HSE06 (relaxed in HSE06) predicts that the nitrogen-on-oxygen substitutional defect in InGaZnO4 (amorphous, low density, 5.53 g/cm³) (O site with Ga–O = 1.86 Å, Zn–O = 1.96 Å and In–O = 2.11 Å before defect formation) (remark: a learned potential made the glass; not checked against measurements, and a related check on crystals missed; one site in one model) has a (+/0) donor level below the conduction band of 0.89 eV, a (0/−) acceptor level below the conduction band of 0.91 eV, a (+/−) transition level above the valence band of 1.81 eV, a (+/0) donor level above the valence band of 1.81 eV and a (0/−) acceptor level above the valence band of 1.80 eV.